an N vacancy with added H near the interface of pseudomorphic Al0.25Ga0.75N on GaN(0001), 1.6 Å into the Al0.25Ga0.75N from interface 2, the N face, (000-1), of GaN against Al0.25Ga0.75N by HSE06 hybrid DFT (remark: one site in one model; the passivant doesn't stay bonded at the defect; not checked against measurements) => passivation reaction energy relative to H2 molecules, with the Fermi level at GaN midgap (negative if exothermic) 0.07 eV